First-principles data

formula & symmetry & system & method & result \\
\hline
SnHfO4 & P-3m1, trigonal & +2% isotropic strain within the (0001) plane & PBE & computed band gap E_g 1.9 eV \\
SiGe2N4 & P21/m & +0.5% biaxial strain in the (001) plane & PET-OMAD-S (machine-learned potential) & energy difference ΔE with respect to the unstrained lattice 0.693 meV atom⁻¹; average in-plane stress (tensile positive) 1.847 GPa \\
SnPbCu2Te4 & I-4, tetragonal & under biaxial strain of +2.4% in the (100) plane, other dimensions fixed & PBE+D3 & density of electronic states g(E) within roughly 0.2 eV on either side of the Fermi level 0.584 states/eV per atom; energy difference ΔE with respect to the unstrained lattice 10.31 meV atom⁻¹; average in-plane stress (tensile positive) 1.893 GPa \\
GeZnSnO4 & Pmma, orthorhombic & - & PBE & cell volume per atom 13 Å³/atom \\